Calculated properties

Calculations on BaS16Ta12 [No. 8] with DFT-HSE06 yield a calculated band gap of 0.00 eV.
Calculations on K2H2P2O6·H2O [P21/c] with DFT-HSE06 yield a calculated band gap of 6.68 eV.
With DFT-HSE06, we obtain for Rb3PuO4(OH)2·H2O [No. 14] a calculated band gap of 3.73 eV.
Calculations on AgSe8Ti4 [No. 216] with DFT-HSE06 yield a calculated band gap of 0.29 eV.